Computed values

- Ca1 Mn2 Sb2 (P-3m1, trigonal), ε_biax = +2% in the (0001) plane: PET-OMat-S (machine-learned potential) (remark: not the ground state; doubtful: it relaxed to a cell whose proportions differ from the given one's by over 8%) volume 27.3 Å³ per atom
- Al2 Ti2 W1 (C2/m, monoclinic): HSEsol volume 15.6 Å³ per atom
- Mn1 Pd4 (P-1, triclinic), uniaxial strain ε = +0.5% along [010]: DFT-LDA D(E) averaged from about 0.4 eV below to about 0.4 eV above EF 1.125 states/eV per atom, largest local magnetic moment (spin contribution) 3.814 μB
- Ce1 F1 S1 (P4/nmm, tetragonal), ε_biax = +1.5% in the (001) plane: HSE06 hybrid DFT largest local magnetic moment (spin contribution) 0.976 μB
- Ga3 W2 (P-1, triclinic): RPA@r2SCAN E_f 0.12 eV per atom
- Hg2 Se5 Zn3 (R3m, rhombohedral): HSE06 hybrid DFT calculated energy band gap 0.70 eV
- Co2 Cr1 Ga1 O6 (R3, rhombohedral), under biaxial strain of +1.6% in the (0001) plane, other dimensions fixed: HSE06 hybrid DFT optical absorption threshold at 10 per micron 2.966 eV, R at 589 nm 29.98 %, optical constant n at 589 nm 3.420, 589 nm extinction coefficient 0.000, optical constant n at 193 nm 2.255, 193 nm extinction coefficient 1.244
- Co3 Fe3 Ni5 Pd1 (Pmm2, orthorhombic), under 4 GPa: r2SCAN meta-GGA calculated energy band gap 0.00 eV
- Al4 Ba1 S8 Sr1 (C222, orthorhombic), ε_biax = -1% in the (100) plane: DFT (PBEsol) volume 23.6 Å³ per atom
- Sb1 Sc4 Se1 Te2 (I4/mmm, tetragonal): DFT (PBEsol) E_f -1.22 eV per atom
- tetragonal BiOI (P4/nmm): r2SCAN+D3(BJ) (remark: doubtful) hole effective mass (harmonic mean over directions) 0.664 m₀
- triclinic CuWO4 (P-1), +1.2% biaxial strain in the (001) plane: r2SCAN meta-GGA largest W–ligand distance in the first coordination shell 2.190 Å, (001) out-of-plane strain -1.147 %
- Ga1 Ru2 V1 (P4_2/mmc, tetragonal): BLYP (remark: doubtful: it includes the strain energy of another functional's geometry) E_f -0.29 eV per atom
- Ag2SiS3 (P21/c), +1% biaxial strain in the (001) plane: DFT (PBEsol) hole effective mass (harmonic mean over directions) 1.851 m₀, strain energy Es 0.712 meV atom⁻¹, mean in-plane stress (negative in compression) 0.577 GPa
- As1 La1 O3 (R3m, rhombohedral): HSE06 hybrid DFT bulk modulus 56 GPa
- 6H-SiC (P6_3mc, hexagonal), under +2.25% shear between [1-100] and [11-20]: HLE17 hole effective mass (harmonic mean over directions) 0.683 m₀, median energy of optical transitions 8.153 eV; vs experimental value: unstrained SiC (6H, P63mc): hole mass 1 m_e (single overall value)